First-principles data

Task: estimate the r²SCAN result for rhombohedral Ga3In4As4Sb3 (space group R3m) (remark: doubtful: the gap is so narrow that the bands may be crossed or inverted).
Answer: calculated band gap 0.09 eV

Q: What does SevenNet-l3i5 (machine-learned potential) give for orthorhombic Ba3BiAs4 (space group Immm)?
A: The volume is 34.2 Å³/atom.

Q: What does GGA-PBEsol give for orthorhombic LuSe2 (space group Pmmn) (-1.5% [100] uniaxial strain)?
A: The volume is 21.0 Å³/atom.

Task: estimate the rev-vdW-DF2 result for I3F (space group Cmc21).
Answer: hole mass (harmonic mean over directions) 1.464 m_e

Task: estimate the HSE result for tetragonal AgCu2SbTe4 (space group I-42m).
Answer: volume 29.8 Å³/atom

Q: What does GGA-PBEsol give for monoclinic Pt3IrGe4 (space group C2/m)?
A: The bulk modulus is 174 GPa.

Q: What does vdW-DF3-opt2 give for Ti2RhNiAg2Al2 (space group P-4m2)?
A: The volume is 14.8 Å³/atom.

Q: What does r2SCAN+D3(BJ) give for TeAsI (space group P21/m)?
A: The volume is 32.9 Å³/atom.

Q: What does r²SCAN give for hexagonal HfN (space group P63/mmc) (-1.5% [0001] uniaxial strain)?
A: The mean transverse strain is 0.257 %.

Q: What does HSE give for tetragonal CaInAlSe4 (space group I-4) (-1% isotropic strain within the (100) plane)?
A: The calculated smallest direct gap is 3.397 eV, the hole mass (harmonic mean over directions) is 1.204 m_e, the energy relative to the unstrained cell is 0.742 meV/atom and the mean in-plane stress, positive in tension is -0.377 GPa.

Task: estimate the PET-OMAD-S (machine-learned potential) result for rhombohedral Zr2Co3Ni (space group R-3m) (+0.75% isotropic strain within the (10-10) plane).
Answer: volume 13.3 Å³/atom

Task: estimate the r²SCAN result for rhombohedral WCu2Co (space group R-3m).
Answer: density 11.86 g/cm³, mean distance to the nearest neighbour 2.572 Å, lattice constant a 2.628 Å, lattice constant c 25.97 Å and mean distance from the Cu site to its 12 nearest neighbours 2.636 Å

Task: estimate the GGA-PBEsol result for Ag2ZnSnOTe3 (space group Cm).
Answer: energy of formation -0.27 eV/atom

Q: What does r²SCAN give for trigonal ordered Mg0.5Cd0.25Zn0.25O (space group P3m1) (+1.2% isotropic strain within the (0001) plane) (remark: doubtful)?
A: The static permittivity is 7.9.

Q: What does r²SCAN give for tetragonal Sc2Pd2Pb (space group P4/mbm) (+1.5% isotropic strain within the (110) plane)?
A: The lattice constant a is 7.658 Å, the lattice constant c is 3.370 Å, the density is 8.572 g/cm³, the mean distance to the nearest neighbour is 2.824 Å, the shortest distance from Pb to its first shell of neighbours is 2.988 Å and the longest distance from Pb to its first shell of neighbours is 3.370 Å.

Task: estimate the r²SCAN result for monoclinic Ba2CaNbO6 (space group C2/m).
Answer: density of states within about 0.2 eV of the Fermi level 0.931 states/eV per atom

Q: What does r²SCAN give for orthorhombic ordered ZnSe0.625S0.125Te0.25 (space group F222)?
A: The volume is 20.1 Å³/atom.

Q: What does mBJ give for Cd3Zn3S2Se4 (space group P3m1)?
A: The mean electron mass is 0.21 m_e.

Q: What does GGA-PBEsol give for cubic GdNi4In (space group F-43m)?
A: The density is 9.956 g/cm³, the mean distance to the nearest neighbour is 2.591 Å, the lattice constant a is 6.967 Å and the mean distance from the Gd site to its 16 nearest neighbours is 2.922 Å.
In the lab, GdNi4In (F-43m) shows a = 7.059 Å (MgCu4Sn type).

Task: estimate the DD-r2SCANH result for trigonal TlHgSbBr6 (space group P312).
Answer: calculated smallest direct gap 3.468 eV

Q: What does sX-LDA give for rhombohedral CrAs2Se6 (space group R3) (lattice fixed to that of CrP2Se6)?
A: The largest spin moment on one atom is 3.594 μB.

Q: What does BEEF-vdW give for NbIrCo (space group P63/mmc)?
A: The volume is 14.2 Å³/atom.

Task: estimate the GGA-PBEsol result for tetragonal LuHf2NbO8 (space group I-4m2).
Answer: calculated smallest direct gap 2.664 eV

Task: estimate the PET-OMat-S+D3(BJ) (machine-learned potential) result for tetragonal RuO4 (space group I-42m).
Answer: volume 15.8 Å³/atom

Task: estimate the rev-vdW-DF2 result for Ac2SiBr2 (space group P-3m1) (remark: without LO-TO splitting).
Answer: top optical phonon 257 cm-1

Task: estimate the SevenNet-l3i5 (machine-learned potential) result for trigonal SrLaZn2Si2 (space group P-3m1).
Answer: bulk modulus 57 GPa

Q: What does HSE give for tetragonal Y3AgO (space group P4/mbm) (lattice fixed to that of Y3CuO)?
A: The density of states within about 0.2 eV of the Fermi level is 0.522 states/eV per atom.

Q: What does r²SCAN give for monoclinic Sr2MnO3 (space group C2/c) (+2% biaxial strain in (001), no Poisson relaxation) (remark: not the ground state)?
A: The mean electron mass is 0.39 m_e.

Task: estimate the LDA result for TiNb2Cd (space group P42/mmc).
Answer: density of states within about 0.2 eV of the Fermi level 1.398 states/eV per atom

Q: What does HSE give for tetragonal PbS (space group I4/mmm)?
A: The calculated smallest direct gap is 1.933 eV.
Measurements on PbS (rocksalt, Fm-3m) find a smallest direct gap of 0.41 eV (300 K, direct).

Task: estimate the r²SCAN result for orthorhombic Ni6Pd2Sn3Sb (space group Pmm2) (-0.5% [001] uniaxial strain).
Answer: lattice constant a 4.335 Å, lattice constant b 5.088 Å, lattice constant c 8.727 Å, density 8.996 g/cm³, mean distance to the nearest neighbour 2.545 Å and shortest distance from Sb to its first shell of neighbours 2.616 Å

Q: What does GGA-PBEsol give for monoclinic HfSnPt2S8 (space group C2/m)?
A: The volume is 21.1 Å³/atom.